Calculated properties

Li2SrGeTe4 (I-42m), (100) surface | band alignment (HSE06, as a correction to r²SCAN+rVV10) (remark: about 1.1 eV less on a face of like energy) | E(O₂/H₂O) − E$_{V}$ (HSE06, pH 7): 0.47 eV
CaNb2O6 (Pbcn), (010) surface | band alignment (HSE06, as a correction to r²SCAN+rVV10) (remark: about 0.6 eV less on a face of like energy) | E(O₂/H₂O) − E$_{V}$ (HSE06, pH 7): 3.41 eV